Computed values

At the rev-vdW-DF2 level, solid Al(C13H30N3S)(Me)2 (C13H30N3S has SMILES CC(C)(C)N=S(C)(=NC(C)(C)C)[N-]C(C)(C)C) (molecular crystal, space group P21/c, 8 formula units per primitive cell, an ordered model of a disordered crystal) shows a mean Al-N bond length of 1.930 Å, a mean Al-C bond length of 1.980 Å, a nearest N–H distance between neighboring molecules of 2.39 Å, a min. intermol. H-H dist. of 2.01 Å and a nearest C–H distance between neighboring molecules of 2.75 Å.